HSE06 run on Ga_Hf defect near the interface between amorphous HfO₂ and the amorphous In₃GaZn₂O₈ beneath it, d = 5.8 Å from interface 2 into a-HfO₂, local coordination 6 × O (remark: one site in one model; involves a charge at which the stack's own anions bond to each other; this method missed its lab check) finished: (+1/-1) charge transition level above the VBM of amorphous In₃GaZn₂O₈ = 1.36 eV, CTL (+1/-1) depth below the a-In₃GaZn₂O₈ CBM = 0.90 eV, (+1/-1) charge transition level above the VBM of amorphous HfO₂ = 1.27 eV, CTL (+1/-1) depth below the a-HfO₂ CBM = 4.29 eV
TASK run on interstitial-type O defect near the boundary of non-crystalline Al₂O₃ on non-crystalline In₃GaZn₂O₈, a-In₃GaZn₂O₈, 6.2 Å from interface 2, neighbours 1 In + 2 O at q = +2, 2 In + 1 Zn at q = -2 (remark: one site in one model; one charge is only metastable; the glass itself may hold the carrier; not converged with the cell's size; the same calculation in HSE06 missed its lab check) finished: (+2/+1) charge transition level above the VBM of amorphous In₃GaZn₂O₈ = -0.25 eV, (+2/0) charge transition level above the VBM of amorphous In₃GaZn₂O₈ = -0.11 eV